CdGaPSe [R3m] | hybrid DFT (HSE06) | volume 24.1 Å³ per atom
HfAuIn [F-43m], (001)-plane biaxial strain: -1% | PET-OMat-S (machine-learned potential) | volume 22.3 Å³ per atom
Ti2CuPd5 [I4/mmm], -1.2% biaxial strain in the (001) plane | DFT-PBEsol | volume 14.0 Å³ per atom
AlGaSbBi [I2_12_12_1] | DFT (LDA) | volume 29.4 Å³ per atom
Sc2BiS4 [C2/m] | vdW-DF2 | volume 26.2 Å³ per atom
LiAgCu [Imm2] | DFT (r2SCAN) | volume 14.2 Å³ per atom
ZrCl3Br [Pmn2_1] | MACE-MPA-0+D3(BJ) (machine-learned potential) | volume 34.9 Å³ per atom
HfWS2Te2 [P3m1] | r²SCAN+rVV10 | volume 23.7 Å³ per atom